Within r2SCAN-D4//ωB97X-D3(BJ), the Mn(CO)3⁻ + Cl dissociation channel of electron attachment to an isolated MnCl(CO)3 molecule (remark: not checked against measurements; the double hybrid and the other functionals disagree; a ground state's spin is unsure) is found to have a thermochemical onset at 0 K of 2.69 eV.